Calculated properties

According to r2SCAN with semicore states, an O atom (bonded to 2 Ga and 1 Zn at 1.83 to 1.99 Å) (the lower in coupling of 2 such) in amorphous InGaZnO4 of low density (4.75 g/cm³) (defect-free, quenched sample 1) (remark: such values missed their lab check; a learned potential made the glass) has a nuclear quadrupole coupling constant C_Q of ¹⁷O of 4.77 MHz.